1. W11HfLu7SbO48 (No. 1), (010) facet: r2SCAN surface energy 0.5 J/m2
2. BSCl (No. 150), (0001) facet: r²SCAN+rVV10 surface energy 0.1 J/m2